DFT results

Y₃C₂I (P-3m1)
functional: DFT-PBE
hole effective mass (harmonic mean over directions): 0.343 mₑ

Al2SbAs (Pmc21)
functional: DFT-PBE
hole effective mass (harmonic mean over directions): 0.224 mₑ
GH: 32.55 GPa
Hill-averaged Young's modulus: 82.07 GPa
max. Γ phonon freq. (computed cell): 338.1 cm-1
Poisson's ratio from the Hill-averaged bulk and shear moduli: 0.261
hardness (Vickers, empirical estimate): 4.915 GPa

CdSnS₂ (R3m), 2D slab, thickness 1 layer
functional: PBE+D3
hole effective mass (harmonic mean over directions): 0.284 mₑ

MgSiO₃ (C2/m)
functional: PBE+D4
hole effective mass (harmonic mean over directions): 2.708 mₑ